{"compound": "MoNaO2", "space_group": "R-3m, #166", "system": "nonmagnetic calculation", "method": "DFT-r2SCAN", "V/N [Å³ per atom]": 10.3}